DD-r2SCAN predicts that a S$_\text{N}$ center in beta-silicon nitride (N site with Si coordination number 3 and average bond distance 1.73 Å, supercell moment 0 μB for charge +1, 1 μB for charge 0) (remark: one charge is never the lowest (negative U)) has a (+/0) charge transition level above the VBM of 4.71 eV and a donor ionization energy (+/0) of 2.24 eV.

dielectric-dependent range-separated hybrid r2SCAN predicts that an adatom of Na on free-standing monolayer 2H-WS2 (remark: a shallow level, mostly set by the cell's size; depends on the cell's size; such values missed their lab check) has a (+/0) charge transition level above the VBM of 2.17 eV, a donor ionization energy (+/0) of 0.76 eV and a (+1/0) transition level referenced to vacuum of -4.26 eV.

G₀W₀@r2SCAN + r2SCAN relaxation energies gives Pd on Si's site in Si2ON2 [Cmc21] (remark: less sure for a partly filled d or f shell; a charge may not be stable; the carriers may be the host's own; the host's gap may be too narrow; a doubtful quasiparticle; not converged with the cell's size; not checked against measurements) a (2+/+) charge transition level above the VBM of 0.14 eV.

PBEsol on r2SCAN geometries gives an extra Rh atom in amorphous Si3N4 (mean over cells' lowest sites) (remark: not checked against measurements; a learned potential made the glass; the guest binds to a flaw of the glass in some cells; charge or spin leaves the guest in some cells; inside a band) a (3+/2+) charge transition level above the VBM of -0.21 eV.

DFT (r2SCAN) predicts that a Tc$_\text{In}$ center in bixbyite indium(III) oxide [Ia$\bar{3}$] (ground-state configuration in each charge state) (remark: not checked against measurements) has a (3+/2+) charge transition level above the VBM of 0.26 eV, a linear pressure coefficient of ε(+3/+2) − E$_{VBM}$ of -29 meV/GPa and a d[E$_C$ − ε(+3/+2)]/dP of 63 meV/GPa.

hybrid DFT (HSE06) predicts that CH at the S site of a free-standing CdI2-type (1T) SnS$_2$ monolayer (remark: such values missed their lab check) has a (+/-) charge transition level above the VBM of 1.23 eV, a (+/-) charge transition level below the CBM of 1.29 eV and a (+1/-1) transition level referenced to vacuum of -6.21 eV.

DD-r2SCAN gives an Ir$_\text{i}$ center in 4H-silicon carbide [P6$_3$mc] (total magnetization (μB): 1 for q = +2, 0 for q = +1, metastable minimum for q = +1) (remark: one charge is never the lowest (negative U)) a (2+/+) charge transition level above the VBM of 1.76 eV and a (2+/+) charge transition level below the CBM of 1.75 eV.

rev-vdW-DF2 predicts that an adatom of C on free-standing monolayer 2H-WSe2 (remark: the same atoms are lower as another defect; such values missed their lab check) has a (2+/+) charge transition level above the VBM of -0.26 eV, a (2+/+) charge transition level below the CBM of 1.86 eV, a (+2/+1) transition level referenced to vacuum of -5.57 eV, a (+/0) charge transition level above the VBM of 0.62 eV, a donor ionization energy (+/0) of 0.98 eV and a (+1/0) transition level referenced to vacuum of -4.69 eV.

dielectric-dependent range-separated hybrid r2SCAN gives Cl on an outer site of N in free-standing monolayer MoSi2N4 (remark: an unsure charge correction; such values missed their lab check) a (-/2-) charge transition level above the VBM of 2.97 eV, a (-/2-) charge transition level below the CBM of -0.12 eV and a (-1/-2) transition level referenced to vacuum of -3.06 eV.

DD-RSH-CAM predicts that a P$_\text{O}$ center in tetragonal hafnium orthosilicate [I4$_1$/amd] (remark: this method missed its lab check) has a (+/0) charge transition level above the VBM of 4.52 eV, a donor ionization energy (+/0) of 4.34 eV, an acceptor ionization energy (0/-) of 5.16 eV and a (0/-) charge transition level below the CBM of 3.70 eV.

DD-RSH-CAM gives a Zr$_\text{Nb}$ center in B-niobium(V) oxide (remark: less sure for a partly filled d or f shell; this method missed its lab check) an acceptor ionization energy (0/-) of 1.71 eV and a (0/-) charge transition level below the CBM of 3.25 eV.

r2SCAN with HSE06 band edges gives an As$_\text{O}$ center in α-quartz germania (remark: the host's gap may be too narrow; this method missed its lab check) a (+/0) charge transition level above the VBM of 3.12 eV, a donor ionization energy (+/0) of 2.36 eV, an acceptor ionization energy (0/-) of 4.37 eV and a (0/-) charge transition level below the CBM of 1.12 eV.

r2SCAN+rVV10 gives H on S's site in free-standing monolayer 1T-HfS2 (remark: a shallow level, mostly set by the cell's size; depends on the cell's size; such values missed their lab check) a (+/0) charge transition level above the VBM of 1.39 eV, a donor ionization energy (+/0) of 0.23 eV and a (+1/0) transition level referenced to vacuum of -5.32 eV.

G₀W₀@r2SCAN + r2SCAN relaxation energies gives an Au$_\text{Mg}$ center in magnesia (remark: spin-orbit coupling matters here, and is left out; less sure for a partly filled d or f shell; the host's gap may be too narrow; not converged with the cell's size; not checked against measurements) an acceptor ionization energy (0/-) of 4.19 eV.

DD-RSH-CAM gives a P$_\text{Al}$ center in aluminum arsenide a (2+/+) charge transition level above the VBM of 0.90 eV, a (2+/+) charge transition level below the CBM of 1.33 eV, a (+/0) charge transition level above the VBM of 1.31 eV, a donor ionization energy (+/0) of 0.92 eV, an acceptor ionization energy (0/-) of 2.06 eV and a (0/-) charge transition level below the CBM of 0.18 eV.

DD-RSH-CAM predicts that La on Ge's site in GeSi3 [P-4m2] (an ordered alloy) (remark: less sure for a partly filled d or f shell; a charge may not be stable; this method missed its lab check) has a (+/0) charge transition level above the VBM of 0.40 eV, a donor ionization energy (+/0) of 0.49 eV, an acceptor ionization energy (0/-) of 0.42 eV and a (0/-) charge transition level below the CBM of 0.47 eV.